Calculated properties

Al3BSb4 (Amm2) / DFT (r2SCAN) (remark: doubtful: the gap is so narrow that the bands may be crossed or inverted) / calculated E_g^dir 0.030 eV
MgBeZn4S6 (No. 156) / PET-OMat-S (machine-learned potential) / Hill shear modulus 32.00 GPa / isotropic Young's modulus in the Voigt–Reuss–Hill (VRH) scheme 82.98 GPa / C11 114.6 GPa / C12 46.23 GPa / C13 38.43 GPa / C33 137.6 GPa
PdCu7 (Fm-3m) / hybrid DFT (HSE06) / compression modulus 134 GPa
YAuOS (No. 67) / DFT (r2SCAN) / volume 17.7 Å^3/atom
Ti2CoSi (F-43m) / SevenNet-l3i5 (machine-learned potential) (remark: without LO-TO splitting) / top zone-centre optical mode 347 cm-1
Ga2SnTe (No. 122) / DFT (r2SCAN) / volume 30.0 Å^3/atom
Ca3YAl8 (No. 156) / DFT (r2SCAN) / formation energy from the elements -0.40 eV/atom
tetragonal ErSi2 / HISS (remark: doubtful: it relaxed to a cell whose proportions differ from the given one's by over 8%) / DOS within ~0.2 eV of E_F 0.299 states/eV per atom / spin polarization near the Fermi level -36.51 % / maximum local spin moment 2.165 μ_B
Ga2S2Se (No. 44) / PET-OMAD-S+D3(BJ) (machine-learned potential) / volume 21.0 Å^3/atom
MoCdInF6 (No. 149) / HISS / total magnetic moment per atom 0.33 μB/atom
AgK2Rb2F5 (C2/m) / DFT (r2SCAN) (remark: without LO-TO splitting) / top zone-centre optical mode 262 cm-1
HfMo2N2 (No. 71), lattice fixed to that of HfTi2N2 / r²SCAN+rVV10 / DOS within ~0.2 eV of E_F 0.417 states/eV per atom
Ag2CdGeSe3Te (No. 8), +1.6% biaxial strain parallel to (010), zero out-of-plane strain / DFT (r2SCAN) (remark: doubtful: the gap is so narrow that the bands may be crossed or inverted) / calculated E_g^dir 0.089 eV
SrAu2Ga (C2/m), on the lattice of SrCu2Ga / hybrid DFT (HSE06) / lowest q = 0 optical phonon frequency ν_opt (minus sign if imaginary) 75.38 cm-1
Mg2GaSn (No. 139) / PET-MAD-S 1.6 (machine-learned potential) (remark: without LO-TO splitting) / top zone-centre optical mode 237 cm-1
WGe2 (No. 139) / MS-B86bl / DOS within ~0.4 eV of E_F 0.266 states/eV per atom